Calculated properties

hybrid DFT (HSE06) predicts that AcNbVO6 (space group C2) has a maximum magnitude of the atomic-sphere moment μ(V) of 0.79 Bohr magnetons.

DFT (r2SCAN) gives GdAu (space group Pm-3m) a maximum integrated spin magnetization within an atomic sphere of 7.18 Bohr magnetons.